| Formula | Symmetry | Case | Method | net magnetic moment μ [Bohr magnetons per atom] | expt. |
|---|---|---|---|---|---|
| tetragonal ScRuLa₂O₆ | #123 | at 3 GPa | LAK | 0.10 | - |
| hexagonal Fe₄GdC | #191 | - | PBE+U | 0.03 | - |
| tetragonal TaVO₄ | #119 | alternating spin-up and spin-down (001) planes | GGA-PBEsol | 0.00 | - |
| cubic Ni (nickel) | #225 | (111) in-plane biaxial strain of +0.75% | GGA-PBEsol | 0.61 | unstrained Ni (Fm-3m): saturation moment per atom = 0.6 μB (bulk) |